First-principles data

EuHgPb(10-10) surface [#186], 12.9 Å film / PBEsol / calculated band gap: 0.0 eV
Ti4Rh5Al(101) surface [#123], 5.7 Å film / HSE06 / calculated band gap: 0.0 eV
ZrTiAs(100) surface [#139], 5.6 Å film / LDA / calculated band gap: 0.0 eV
Ni4Pd3Al [#69] / HSEsol / calculated band gap: 0.0 eV
Pd4BiP [#8] / AM05 / calculated band gap: 0.0 eV
TaRu2Fe(110) surface [#225], 6.5 Å film / PBEsol+SOC / calculated band gap: 0.0 eV
InGa2BNP3 [P1] / HSE06 / calculated band gap: 1.2 eV
ZrTiCoGe [Pmc21] / HSE06 / calculated band gap: 0.0 eV
NbRuAu [Cmcm], (100) surface, 9.2 Å film / MS-B86bl / calculated band gap: 0.0 eV
BaAg5Ga2 [#71] / HSE06 / calculated band gap: 0.0 eV
Sn2GeS6 [C2/m] / rev-vdW-DF2 / calculated band gap: 0.6 eV
Cd3HgS2Te2(11-20) surface [#156], 4.4 Å film / HSE06 / calculated band gap: 2.9 eV
Hf2ZnC, (10-10)-oriented film, about 8 Å thick (on the ordered crystal's own axes), with Sn for the outermost Zn / HSE06 / calculated band gap: 0.0 eV
Hf3ZrIn3(0001) surface [#176], 7.5 Å film / r2SCAN / calculated band gap: 0.0 eV
AgAuPdSn(110) surface [#216], 9.2 Å film / HSE06 / calculated band gap: 0.0 eV
Nb2Ru [I4/mmm], (001) surface, 14.4 Å film / HSE06 / calculated band gap: 0.0 eV
BaPd2Sb2, (100)-oriented film, about 7 Å thick, with Cu for the outermost Pd / HSEsol / calculated band gap: 0.0 eV
Fe4Al3Si(110) surface [#123], 7.9 Å film / PBEsol / calculated band gap: 0.0 eV
2H delafossite YCuO2 / HSE06 / calculated band gap: 4.0 eV [measured: YCuO2 (phase not stated): optical gap 3.5 eV]
PtTe, (101) film, about 14 Å thick, with Se for the outermost Te / vdW-DF-cx (remark: doubtful: the gap is so narrow that the bands may be crossed or inverted) / calculated band gap: 0.1 eV
YSc2Pd4Zn [R-3m], (11-20) surface, 6.8 Å film / HSE06 / calculated band gap: 0.0 eV
Hf4InC2Sb, (11-20)-oriented film, about 8 Å thick (on the ordered crystal's own axes) / r2SCAN / calculated band gap: 0.0 eV
Sc2FeC2 [C2/m], (001) surface, 10.8 Å film / r2SCAN+rVV10 / calculated band gap: 0.0 eV
Sr3GeO(100) surface [#62], 7.1 Å film / HSE06 / calculated band gap: 0.4 eV
MgSiSbAs [#24] / r2SCAN / calculated band gap: 1.0 eV
Ca2CoTeO6(010) surface [#14], 8.4 Å film / PBEsol / calculated band gap: 0.2 eV
Sc2Hf2Co3(0001) surface [#166], 14.0 Å film / HSE06 / calculated band gap: 0.0 eV
MgScIr2Ga2(11-20) surface [#164], 8.7 Å film / HSE12 / calculated band gap: 0.0 eV
VMo2CrN4(11-20) surface [#156], 5.5 Å film / r2SCAN+rVV10 / calculated band gap: 0.0 eV
La3Cu [#62] / HSE06 / calculated band gap: 0.0 eV
Rh5Co [P-3m1], (10-10) surface, 4.6 Å film / HSE06 / calculated band gap: 0.0 eV
Ti4CoAl3 [#8] / HSE03 / calculated band gap: 0.0 eV